Formula  Space group  System  Method  Remark  Result
trigonal La2CaTe3  P-3m1, trigonal  -  r²SCAN+SOC  -  mean atomic volume 33.7 Å³ per atom
monoclinic MoV2Te6  C2/m, monoclinic  -2.25% strain applied along the [010] axis  HISS  -  calculated bandgap 0.00 eV
triclinic PbMnF6  P-1, triclinic  at the lattice parameters of MnSnF6  DFT (r2SCAN)  -  net magnetization 0.00 Bohr magnetons per atom
monoclinic Ni3Ti2  C2/m, monoclinic  -  rev-vdW-DF2  -  mean density of states in a window of roughly ±0.2 eV centred on EF 0.969 states/eV per atom
Ti2Sn3S4Se6  P3m1  -  r²SCAN+D3(BJ)  -  heat of formation -0.83 eV/atom
tetragonal In4P2AsSb  P-4m2, tetragonal  -  DFT (LDA)  -  mean atomic volume 27.2 Å³ per atom
cubic Al4AgCa  F-43m, cubic  -  DFT (r2SCAN)  -  mean atomic volume 19.6 Å³ per atom
SrCa4CdSe6  C2/m  -  r²SCAN0  -  calculated Eg^dir 3.949 eV
monoclinic Y4AsP2Se  P2/m, monoclinic  -  PET-OMat-S (machine-learned potential)  -  lowest zone-center optical phonon frequency (negative if imaginary) 98.26 cm^-1
alpha-zinc pyrovanadate  C2/c, monoclinic  (001)-plane biaxial strain: +1%  DFT-PBEsol  without LO-TO splitting  highest-frequency Γ mode without LO–TO splitting 960 cm^-1
Au2AgZn  P4/mmm  at 8 GPa  HISS  -  lowest zone-center optical phonon frequency (negative if imaginary) 75.48 cm^-1
tetragonal TaSbO5  P4/n, tetragonal  -  r²SCAN+D3(BJ)-ATM  -  mean atomic volume 13.2 Å³ per atom